{"compound": "clean α-Al2O3(0001)", "system": "N atom (bonded to N and O) of intact adsorbed N2O, surface coverage 0.73 nm⁻²", "method": "r2SCAN+rVV10", "bond length N-N [Å]": 1.11, "bond length N-O [Å]": 1.20, "height above the adsorbate-free surface's top heavy atom [Å]": 2.5}